Calculated properties

DFT-r2SCAN gives the (001) surface of Ca5Ga2N4 (Cmce) (ending in half a plane of Ca over CaN) an isotropic part of the surface stress tensor (positive for tension) of 0.2 N/m.

r2SCAN+rVV10 gives the (110) surface plane of rock-salt lead polonide (terminated by a half-occupied layer of PbPo, with PbPo beneath) an out-of-plane displacement of outer lead atoms (positive away from the slab centre) of -0.39 Å and an out-of-plane displacement of outer polonium atoms (positive away from the slab centre) of 0.03 Å.